{"formula": "hcp aluminum", "xc": "RPA@r2SCAN", "energy relative to the Pm-3n structure [meV/atom]": -50.83}
{"formula": "bcc tantalum", "xc": "TPSS", "remark": "doubtful: it includes the strain energy of another functional's geometry", "energy relative to the Pm-3n structure [meV/atom]": -29.64}